DFT results

Crystal  Symmetry  Case  Theory  Remark  Result
amorphous 1:4:1 indium-gallium-zinc oxide  -  O atom (neighbours Ga at 1.87 Å (which has 5 O), Ga at 1.90 Å (4 O), Ga at 1.90 Å (3 O); 2.95 Å from the defect) at an O vacancy with one H 2.3 Å away (charge 0; as H on metal; the missing O was bonded to 1 In and 2 Ga; the metals nearest to the vacant site are Ga at 1.7 Å, Ga at 2.0 Å, In at 2.2 Å, Zn at 3.1 Å and Ga at 3.2 Å)  HSE06 on r2SCAN geometries  not checked against measurements; a learned potential made the glass; this form is never the stable one in HSE06  isotropic ¹⁷O hyperfine coupling -68.5 MHz; principal ¹⁷O hyperfine value (smallest in size) -59.5 MHz; principal ¹⁷O hyperfine value (middle in size) -60.0 MHz; principal ¹⁷O hyperfine value (largest in size) -86.0 MHz
β-trisilicon tetranitride  P6₃/m, hexagonal  Ti–C complex (Ti_Si–C_Si), energetically preferred configuration in each charge state  DFT-HSE06  not checked against measurements  relaxation volume (charge 0) -4.8 Å³; slope of the formation energy with tensile biaxial strain in the (001) plane (charge 0) 147 meV/%; slope of the formation energy with tensile strain under uniaxial stress along [100] (charge 0, minimum over orientations) -38 meV/%; slope of the formation energy with tensile strain under uniaxial stress along [100] (charge 0, maximum over orientations) 87 meV/%
diplatinum silicide (Pt₂Si)  I4/mmm, tetragonal  suspended (101)-oriented film, 0.66 nm in thickness,, slab of 6 atomic planes cleaved to leave Pt 0.82 Å above the underlying Si plane on each face, conduction along [1-1-1] at 300 K  PBEsol + non-self-consistent spin-orbit coupling on rescaled r2SCAN geometries  not checked against measurements  ballistic conductance per width 4.07 G₀/nm; ballistic conductance per cross-sectional area 0.481 ×10¹⁵ S/m²; ratio to the bulk's ballistic conductance per area 0.636; ratio to the bulk's conductivity (at the same constant relaxation time) 0.543
monoclinic zirconium oxide  P2₁/c, monoclinic  Hf–Ga complex (Hf_Zr–Ga_Zr), net charge -1 e  DFT-r2SCAN  such values missed their lab check  initial-state O 1s binding-energy shift from the perfect crystal (one atom 1.3 Å from the defect's centre, the lower in value of 2 sorts there) -0.37 eV; initial-state O 1s binding-energy shift from the perfect crystal (one atom 1.3 Å from the defect's centre, the higher in value of 2 sorts there) -0.27 eV; initial-state O 1s binding-energy shift from the perfect crystal (one atom 2.4 Å from the defect's centre) -0.22 eV; initial-state O 1s binding-energy shift from the perfect crystal (one atom 2.5 Å from the defect's centre) -0.24 eV; initial-state O 1s binding-energy shift from the perfect crystal (one atom 2.6 Å from the defect's centre) -0.13 eV; initial-state O 1s binding-energy shift from the perfect crystal (one atom 2.7 Å from the defect's centre) -0.31 eV